Sr₂CuZn₂Sb₃ in P6₃/mmc, at p = 1 GPa by MACE-MPA-0+D3(BJ) (machine-learned potential) -> mean atomic volume 25.4 A^3/atom